DFT results

PS in P21/c by HSE06 => calculated least direct gap 3.29 eV, calculated band gap with spin-orbit coupling 3.15 eV
Ca11Mn2N10 in Cm by HSE06 => calculated least direct gap 1.53 eV
C18H46Cl2N2O2Si2 in P-1 by HSE06 => calculated least direct gap 6.68 eV, calculated band gap with spin-orbit coupling 6.57 eV
Na5CrBr8 in Cmmm by r2SCAN+U+rVV10 => calculated least direct gap 2.44 eV
Rb2USe2Br2 in I4/mmm by HSE06 => calculated least direct gap 1.95 eV
ZnSe in R3m by HSE06 => calculated least direct gap 2.44 eV, calculated band gap with spin-orbit coupling 2.29 eV, calculated least direct gap with spin-orbit coupling 2.29 eV; vs measured: ZnSe (cubic, F-43m): band gap = 2.67 eV (300 K); ZnSe (zincblende, F-43m): band gap = 2.7 eV (298 K)
ordered Cs0.625K0.375I in R-3m by r2SCAN+rVV10 => calculated least direct gap 4.38 eV, calculated band gap with spin-orbit coupling 4.08 eV
Cs2TiTe3 in Cmcm by HSE06 => calculated least direct gap 1.16 eV, calculated band gap with spin-orbit coupling 1.11 eV, calculated least direct gap with spin-orbit coupling 1.11 eV
BiCuZrS4 in Imma by HSE06 => calculated least direct gap 1.12 eV, calculated band gap with spin-orbit coupling 0.87 eV, calculated least direct gap with spin-orbit coupling 1.06 eV
SrCaNF in R3m by GW (G0W0 from r2SCAN) => calculated least direct gap 3.23 eV, quasiparticle weight at valence top 0.74, quasiparticle weight at conduction bottom 0.82, calculated band gap with spin-orbit coupling 3.22 eV, calculated least direct gap with spin-orbit coupling 3.22 eV
CsYCuBr6 in P1 by r2SCAN+U+rVV10 => calculated least direct gap 1.02 eV
SrCa2PbSe4 in P2/m by r2SCAN+rVV10 => calculated least direct gap 2.66 eV, calculated band gap with spin-orbit coupling 2.17 eV
Ba2UO5 in C2/c by HSE06 => calculated least direct gap 4.09 eV, calculated band gap with spin-orbit coupling 3.74 eV, calculated least direct gap with spin-orbit coupling 3.75 eV
C15H12CrN2O2S2 in P-1 by r2SCAN+rVV10 => calculated least direct gap 2.18 eV
SrRh2O4 in Pnma by HSE06 => calculated least direct gap 2.48 eV, calculated band gap with spin-orbit coupling 2.49 eV
RbPaBr5 in C2/c by HSE06 => calculated least direct gap 3.22 eV
RbCePo2 in P63/mmc by HSE06 => calculated least direct gap 1.98 eV
LaInS2 in R3m by HSE06 => calculated least direct gap 2.60 eV, calculated band gap with spin-orbit coupling 1.93 eV
C8H2Ni2O6 in R3m by HSE06 => calculated least direct gap 3.80 eV
RbK3In2Cl6 in C2/m by r2SCAN+rVV10 => calculated least direct gap 3.66 eV
Mn2FeSnO6 in P1 by r2SCAN+U => calculated least direct gap 0.81 eV, calculated band gap with spin-orbit coupling 0.58 eV
Cs2NaMnF6 in I4/mmm by HSE06 => calculated least direct gap 3.62 eV
Fr3Mn2Br7 in I4/mmm by HSE06 => calculated least direct gap 4.56 eV, calculated band gap with spin-orbit coupling 4.27 eV
K3ZnF6 in P21/c by HSE06 => calculated least direct gap 1.19 eV